DFT results

Compound, System, Functional, Remark, ΔH(298 K) relative to separated reactants [kJ/mol]
product complex of the gas-phase silylation Ru(EtCp)(dmpd) + SiH4 → Ru(SiH3)(dmpd) + EtCpH, "singlet; EtCpH: 1-ethylcyclopentadiene, dmpd: 2,4-dimethylpentadienyl", PW6B95-D3(BJ)//ωB97X-D3(BJ), not checked against measurements, 8.2
the product complex of the gas-phase reaction HfI4 + SiCl(OSiH3)3 → HfClI3 + SiI(OSiH3)3, singlet; second reactant: a molecular model of a chloride; surface modeled: silica, r²SCAN-D4//ωB97X-D3(BJ), not checked against measurements, -6.3
gas-phase association complex of Al(CH3)3 and Si(OOH)(OSiH3)3 preceding formation of Al(OOSi(OSiH3)3)(CH3)2 with loss of CH4, singlet; second reactant: a molecular model of a hydroperoxide; surface modeled: silica, ωB97M-V//ωB97X-D3(BJ), not checked against measurements, -77.8
pre-reactive complex for the silylation reaction AlF3 + Si2H6 → Al(SiH3)F2 + SiH3F in the gas phase, singlet spin state, r²SCAN-D4//ωB97X-D3(BJ), not checked against measurements, -43.3
product complex for the gas-phase abstraction reaction WOF4 + H → WOF3 + HF, S = 1/2, PBE0-D3(BJ)//ωB97X-D3(BJ), not checked against measurements; strong spin-orbit coupling is left out, -65.2
pre-reaction complex for the gas-phase abstraction reaction RuF5 + SiCl3 → RuF4 + SiCl3F, quintet, ωB97M-V//ωB97X-D3(BJ), not checked against measurements, -79.4
product complex of the gas-phase reaction Ru(EtCp)2 + SiH(NH2)3 → RuH(EtCp) + Si(NH2)3(cyclo[C(CH2CH3)CHCHCHCH]), singlet; second reactant: a molecular model of a hydride on nitride; surface modeled: silicon nitride, PW6B95-D3(BJ)//ωB97X-D3(BJ), not checked against measurements, 101.8
"post-reactive complex for Zn(C2H5)2 + BH3 → ZnH(C2H5) + BH2CH2CH3 (ligand exchange, gas phase)", singlet spin state, r²SCAN-D4//ωB97X-D3(BJ), not checked against measurements, -166.3
an intermediate of the gas-phase ligand exchange Ru(EtCp)(dmpd) + AlH3 → RuH(dmpd) + AlH2(EtCp), "singlet, with both the old and the new bonds; dmpd: 2,4-dimethylpentadienyl", r²SCAN-D4//ωB97X-D3(BJ), not checked against measurements, -71.4
initial complex formed between InF3 and HI in the gas phase before protolytic cleavage to InF2I and HF, singlet spin state, PBE0-D3(BJ)//ωB97X-D3(BJ), not checked against measurements, -49.7
pre-reaction complex of the gas-phase addition MoOF4 + N2H4 → Mo(NH2NH)(OH)F4, singlet spin state, r²SCAN-D4//ωB97X-D3(BJ), not checked against measurements, -71.1
intermediate of the gas-phase silylation RhCp(CO)2 + SiH4 → Rh(SiH3)(CO)2 + CpH, "2S+1 = 1, sole reacting bonds present: Rh–C (reactant side), Rh–Si (product side)", PBE0-D3(BJ)//ωB97X-D3(BJ), not checked against measurements, 62.3
gas-phase association complex of WCl5 and SiF(OH)(OSiH3)2 preceding formation of W(OSiF(OSiH3)2)Cl4 with loss of HCl, doublet; second reactant: a molecular model of a silanol beside a fluoride; surface modeled: silica, r²SCAN-D4//ωB97X-D3(BJ), not checked against measurements; strong spin-orbit coupling is left out, -72.2
pre-reaction complex for the gas-phase abstraction reaction RuOF4 + CH3 → RuOF3 + CH3F, S = 1/2, PW6B95-D3(BJ)//ωB97X-D3(BJ), not checked against measurements, -15.7
"post-reactive complex for MoO2Br2 + AlH3 → MoH(O)2Br + AlH2Br (ligand exchange, gas phase)", singlet spin state, ωB97M-V//ωB97X-D3(BJ), not checked against measurements, -152.5
pre-reaction complex of the gas-phase addition VOCl3 + NH3 → V(NH2)(OH)Cl3, singlet spin state, PBE0-D3(BJ)//ωB97X-D3(BJ), not checked against measurements, -58.6
reactant complex (RC) for MoOF4 + Si(NH2)4 → Mo(NHSi(NH2)3)(OH)F4 (gas phase), singlet; second reactant: a molecular model of an amino group; surface modeled: silicon nitride, r²SCAN-D4//ωB97X-D3(BJ), not checked against measurements, -68.4
RhCl(CO)2···SiCl2 reactant complex on the gas-phase insertion pathway to Rh(SiCl3)(CO)2, singlet spin state, r²SCAN-D4//ωB97X-D3(BJ), not checked against measurements, -136.9
"post-reactive complex for SnCl2 + AlH3 → SnHCl + AlH2Cl (ligand exchange, gas phase)", singlet spin state, ωB97M-V//ωB97X-D3(BJ), not checked against measurements, -159.9
product complex of the gas-phase reaction Al(CH3CH(CH3)O)(CH3)2 + SiH(OSiH3)3 → AlH(CH3CH(CH3)O)(CH3) + Si(CH3)(OSiH3)3, singlet; second reactant: a molecular model of a hydride; surface modeled: silica, PBE0-D3(BJ)//ωB97X-D3(BJ), not checked against measurements, -113.7
the reactant complex of the gas-phase oxidative addition W(CO)5 + H2O → WH(OH)(CO)5, singlet, PW6B95-D3(BJ)//ωB97X-D3(BJ), not checked against measurements, -83.0
intermediate of the gas-phase oxidative addition Rh(EtCp) + SiH4 → RhH(EtCp)(SiH3), "triplet state, old and new bonds both present", r²SCAN-D4//ωB97X-D3(BJ), not checked against measurements, -152.9
"post-reactive complex for NbBr5 + AlI3 → NbBr4I + AlBrI2 (ligand exchange, gas phase)", singlet spin state, r²SCAN-D4//ωB97X-D3(BJ), not checked against measurements, -74.4
reactant complex of the gas-phase ligand exchange Ir(EtCp)(chd) + AlCl3 → Ir(chd)Cl + Al(EtCp)Cl2, "singlet; chd: 1,3-cyclohexadiene", PW6B95-D3(BJ)//ωB97X-D3(BJ), not checked against measurements, -73.7
SiHCl3···SiH2 reactant complex on the gas-phase insertion pathway to SiH2ClSiHCl2, singlet spin state, r²SCAN-D4//ωB97X-D3(BJ), not checked against measurements, -37.6
product complex of the gas-phase silylation Rh(hfac)(CO)2 + SiH4 → Rh(SiH3)(CO)2 + Hhfac, "singlet; Hhfac: hexafluoroacetylacetone (enol), hfac: hexafluoroacetylacetonate", r²SCAN-D4//ωB97X-D3(BJ), not checked against measurements, 30.7
reactant adduct in the vapor-phase ligand-exchange step BBr3 + SiH3N(CH3)2 → BBr2N(CH3)2 + SiH3Br, singlet spin state, PW6B95-D3(BJ)//ωB97X-D3(BJ), not checked against measurements, -107.7
intermediate in the formation of Nb(NH2NH)Br4 and HBr from NbBr5 and N2H4 by vapor-phase protonolysis, "singlet, of the bonds that change in the reaction only the original H-N and the new Nb-N are present", ωB97M-V//ωB97X-D3(BJ), not checked against measurements, -43.4
an intermediate of the gas-phase silylation Mo(CH2CHCH2)Cp(CO)2 + Si2H6 → Mo(SiH3)Cp(CO)2 + SiH3CH2CHCH2, "singlet, whose only reacting bonds are the old Mo-C and the new Mo-Si, off the path", r²SCAN-D4//ωB97X-D3(BJ), not checked against measurements, 84.8
reactant adduct in the vapor-phase ligand-exchange step MoO2F2 + Al(C2H5)3 → MoO2(C2H5)F + Al(C2H5)2F, singlet spin state, r²SCAN-D4//ωB97X-D3(BJ), not checked against measurements, -65.1
product complex of the gas-phase ligand exchange Ru(Me-amd)2(CO)2 + AlH3 → RuH(Me-amd)(CO)2 + AlH2(Me-amd), "singlet; Me-amd: N,N'-dimethylacetamidinate", r²SCAN-D4//ωB97X-D3(BJ), not checked against measurements, -250.2
product complex of the gas-phase abstraction Mo(PhEt)2 + OH → Mo(cyclo[C(CHCH3)CHCHCHCHCH])(PhEt) + H2O, doublet; PhEt: ethylbenzene, r²SCAN-D4//ωB97X-D3(BJ), not checked against measurements, -154.9